Calculated properties

crystal & space group & method & result \\
\hline
La$_{10}$Ge$_{3}$Te$_{3}$ & #189 & DFT (r2SCAN) & Curie transition temperature 80 K; mean-field transition temperature T$_{MF}$ 272 K; Weiss temperature θ$_{W}$ 272 K; magnon bandwidth 348 meV \\
ScZrF$_{6}$ & #225 & DFT (r2SCAN) & Curie transition temperature 223 K; mean-field transition temperature T$_{MF}$ 291 K; Weiss temperature θ$_{W}$ 291 K; spin-wave stiffness 653 meV Å²; A$_{ex}$ 1.9 pJ/m \\